[DFT-PBEsol] β-beryllium oxide, -2% isotropic strain within the (001) plane: strain energy = 7.653 meV/atom, average in-plane stress (tensile positive) = -8.277 GPa
[Stillinger-Weber (force field)] trigonal SSeZn2 (P3m1, no. 156), +3% isotropic strain within the (0001) plane: strain energy = 15.60 meV/atom, average in-plane stress (tensile positive) = 3.843 GPa
[PET-OMat-S+D3(BJ) (machine-learned potential)] O3-type NaO2Ru, -3% uniaxial strain parallel to [0001]: strain energy = 3.959 meV/atom, uniaxial tensile stress (negative in compression) = -3.985 GPa
[DFT (LDA)] InGaAsSb (Pmm2), -1.5% biaxial strain in the (010) plane: strain energy = 4.461 meV/atom, average in-plane stress (tensile positive) = -1.738 GPa
[DFT-r2SCAN] tetragonal Pb4SSeTe2 (P4/mmm, no. 123), +3% shear, axes [001] and [110]: strain energy = 1.500 meV/atom, stress in shear = 0.504 GPa
[GFN1-xTB (tight binding)] wurtzite gallium arsenide, -1.6% uniaxial strain parallel to [1-100]: strain energy = 1.575 meV/atom, uniaxial tensile stress (negative in compression) = -1.334 GPa
[MEAM (force field)] hcp iron, +1.5% isotropic strain within the (0001) plane: strain energy = 4.385 meV/atom, average in-plane stress (tensile positive) = 3.813 GPa
[PBE+D3(BJ)] trigonal GeSe10Sn4 (P-3m1, no. 164), uniaxial [1-100] strain of +2.4%, laterally clamped: strain energy = 4.195 meV/atom, uniaxial tensile stress (negative in compression) = 2.348 GPa
[DFT (LDA)] wurtzite CdS (P63mc), +1.6% biaxial strain in the (0001) plane: strain energy = 3.602 meV/atom, average in-plane stress (tensile positive) = 1.625 GPa
[MACE-MPA-0+D3(BJ) (machine-learned potential)] rhombohedral PbSnI6 (lead tin iodide) (R3, no. 146), -2.4% uniaxial strain parallel to [11-20]: strain energy = 0.968 meV/atom, uniaxial tensile stress (negative in compression) = -0.308 GPa
[SevenNet-l3i5 (machine-learned potential)] rhombohedral intermetallic CdAl4 (R-3m, no. 166), +1% uniaxial strain parallel to [11-20]: strain energy = 0.232 meV/atom, uniaxial tensile stress (negative in compression) = 0.390 GPa
[EAM (force field)] tetragonal intermetallic Fe6CoPt (P4/mmm, no. 123), -2.4% uniaxial strain parallel to [110]: strain energy = 2.686 meV/atom, uniaxial tensile stress (negative in compression) = -3.030 GPa
[PET-MAD-S 1.6 (machine-learned potential)] AlB2-type TaB2 (P6/mmm), +2.25% shear strain between [11-20] and [1-100]: strain energy = 2.906 meV/atom, stress in shear = 4.499 GPa
[PET-OMAD-S (machine-learned potential)] Cu3Ag3Sn2 (Pmm2), +1% biaxial strain in the (001) plane: strain energy = 0.636 meV/atom, average in-plane stress (tensile positive) = 0.798 GPa
[PBE+D3(BJ)] trigonal WMoS4 (tungsten molybdenum sulfide) (P-3m1, no. 164), +1% isotropic strain within the (0001) plane: strain energy = 3.108 meV/atom, average in-plane stress (tensile positive) = 2.819 GPa
[MACE-MPA-0 (machine-learned potential)] In2GeSiO7 (Cm), +6.75% shear strain between [001] and [010]: strain energy = 12.74 meV/atom, stress in shear = 4.662 GPa
[DFT-PBEsol] tetragonal KLaTi2O6 (potassium lanthanum titanium oxide) (I-42m, no. 121), -1% uniaxial strain parallel to [001]: strain energy = 1.062 meV/atom, uniaxial tensile stress (negative in compression) = -2.748 GPa
[DFT-PBEsol] orthorhombic Ba2SrTi3O9 (barium strontium titanium oxide) (Cmmm, no. 65), +1.5% isotropic strain within the (001) plane: strain energy = 5.811 meV/atom, average in-plane stress (tensile positive) = 5.006 GPa
[PBE+D3(BJ)] orthorhombic InGa2Sb3 (indium gallium antimonide) (Imm2, no. 44), +2% equibiaxial strain in (001), other strain components zero: strain energy = 7.654 meV/atom, average in-plane stress (tensile positive) = 1.882 GPa
[DFT (LDA)] hexagonal CuLu3S3Te2 (P-62m, no. 189), +3% isotropic strain within the (10-10) plane: strain energy = 6.297 meV/atom, average in-plane stress (tensile positive) = 1.054 GPa
[GFN1-xTB (tight binding)] rhombohedral Co4GeSi3 (R3, no. 146), -3.6% isotropic strain within the (10-10) plane: strain energy = 29.33 meV/atom, average in-plane stress (tensile positive) = -11.90 GPa
[GFN1-xTB (tight binding)] W4S3Se5 (Cm), +1.5% uniaxial strain along [010]: strain energy = 2.244 meV/atom, uniaxial tensile stress (negative in compression) = 2.595 GPa
[PET-OMAD-S (machine-learned potential)] monoclinic Hf5NbC6 (hafnium niobium carbide) (C2/m, no. 12), -1.2% isotropic strain within the (001) plane: strain energy = 5.098 meV/atom, average in-plane stress (tensile positive) = -5.810 GPa
[DFT-PBE] orthorhombic As2Ga3InSb2 (Amm2, no. 38), +3% isotropic strain within the (010) plane: strain energy = 14.68 meV/atom, average in-plane stress (tensile positive) = 2.710 GPa